Computed values

compound & symmetry & case & method & volume per atom [Å^3/atom] \\
\hline
SnIn₃La₂ & Cm, #8 & - & HSE06 & 28.3 \\
CaMg₂BN₃ & P6₃/mmc, #194 & ε_biax = -0.5% in the (0001) plane & LAK & 14.5 \\